DFT results

Mg2PtBi in P4/mmm
functional: r²SCAN
shear elastic modulus: 6.6 GPa
Young's modulus: 19.2 GPa
Poisson ratio: 0.45
calculated density: 8.94 g cm⁻³
bulk modulus of elasticity: 61.0 GPa
universal anisotropic index: 11

tetragonal Pt5ZrSb in P4/mmm
functional: r²SCAN
shear elastic modulus: 53.4 GPa
Young's modulus: 147 GPa
Poisson ratio: 0.37
calculated density: 15.9 g cm⁻³
bulk modulus of elasticity: 192 GPa
universal anisotropic index: 0.89

orthorhombic GaRhGe in Ima2
functional: r²SCAN
shear elastic modulus: 55.0 GPa
Young's modulus: 147 GPa
Poisson ratio: 0.33
calculated density: 8.68 g cm⁻³
bulk modulus of elasticity: 146 GPa
universal anisotropic index: 0.28

D022 VPt3 in I4/mmm
functional: r²SCAN
shear elastic modulus: 118 GPa
Young's modulus: 308 GPa
Poisson ratio: 0.30
calculated density: 17.9 g cm⁻³
bulk modulus of elasticity: 257 GPa
universal anisotropic index: 0.53

orthorhombic Ni3S2 in Cmcm
functional: r²SCAN
shear elastic modulus: 54.6 GPa
Young's modulus: 145 GPa
Poisson ratio: 0.33
calculated density: 6.57 g cm⁻³
bulk modulus of elasticity: 138 GPa
universal anisotropic index: 0.55
measured: Ni3S2 (heazlewoodite, rhombohedral, R32): density 5.867 g/cm³ (298 K)

Mn2Pt9Ag in P4/mmm
functional: r²SCAN
shear elastic modulus: 76.3 GPa
Young's modulus: 205 GPa
Poisson ratio: 0.35
calculated density: 18 g cm⁻³
bulk modulus of elasticity: 223 GPa
universal anisotropic index: 0.46

tetragonal CuRh3La2P4 in P-4m2
functional: r²SCAN
shear elastic modulus: 63.6 GPa
Young's modulus: 167 GPa
Poisson ratio: 0.31
calculated density: 7.56 g cm⁻³
bulk modulus of elasticity: 146 GPa
universal anisotropic index: 0.20

La2Ni4AlSi in P-3m1
functional: r²SCAN
shear elastic modulus: 31.3 GPa
Young's modulus: 84.9 GPa
Poisson ratio: 0.36
calculated density: 6.56 g cm⁻³
bulk modulus of elasticity: 98.2 GPa
universal anisotropic index: 1.2

Y3Ni2Pd in P4/mmm
functional: r²SCAN
shear elastic modulus: 36.9 GPa
Young's modulus: 97.7 GPa
Poisson ratio: 0.32
calculated density: 6.83 g cm⁻³
bulk modulus of elasticity: 91.9 GPa
universal anisotropic index: 0.13

InSb2Se3 in P-3m1
functional: r2SCAN+rVV10
shear elastic modulus: 11.3 GPa
Young's modulus: 30.4 GPa
Poisson ratio: 0.34
calculated density: 5.99 g cm⁻³
bulk modulus of elasticity: 25.1 GPa
universal anisotropic index: 2.1

triclinic C24H26Br2Si2 in P-1
functional: r2SCAN+rVV10
shear elastic modulus: 4.3 GPa
Young's modulus: 11.2 GPa
Poisson ratio: 0.31
calculated density: 1.48 g cm⁻³
bulk modulus of elasticity: 8.7 GPa
universal anisotropic index: 3.4

triclinic CaSi2B2O8 in P-1
functional: r²SCAN
shear elastic modulus: 126 GPa
Young's modulus: 302 GPa
Poisson ratio: 0.20
calculated density: 3.77 g cm⁻³
bulk modulus of elasticity: 163 GPa
universal anisotropic index: 0.63
measured: CaSi2B2O8 (danburite, Pnma): shear modulus 64.2 GPa (single crystal, 298 K, isotropic aggregate value), bulk modulus 113.6 GPa (single crystal, isothermal, K' fixed at 4, single-crystal X-ray diffraction); CaSi2B2O8 (danburite, Pnma): density 3 g/cm³ (298 K)

tetragonal Au2Cu5Pt in I4/mmm
functional: r²SCAN
shear elastic modulus: 51.8 GPa
Young's modulus: 141 GPa
Poisson ratio: 0.36
calculated density: 13.9 g cm⁻³
bulk modulus of elasticity: 171 GPa
universal anisotropic index: 0.90

monoclinic Bi3Ba in C2/m
functional: r2SCAN+rVV10
shear elastic modulus: 17.2 GPa
Young's modulus: 43.4 GPa
Poisson ratio: 0.26
calculated density: 8.52 g cm⁻³
bulk modulus of elasticity: 30.8 GPa
universal anisotropic index: 0.48

orthorhombic Bi2In6Ir in Amm2
functional: r2SCAN+rVV10
shear elastic modulus: 18.5 GPa
Young's modulus: 50.7 GPa
Poisson ratio: 0.37
calculated density: 9.46 g cm⁻³
bulk modulus of elasticity: 63.9 GPa
universal anisotropic index: 0.25

orthorhombic Pd5RhTi6 in Immm
functional: r²SCAN
shear elastic modulus: 63.3 GPa
Young's modulus: 169 GPa
Poisson ratio: 0.34
calculated density: 8.33 g cm⁻³
bulk modulus of elasticity: 170 GPa
universal anisotropic index: 1.1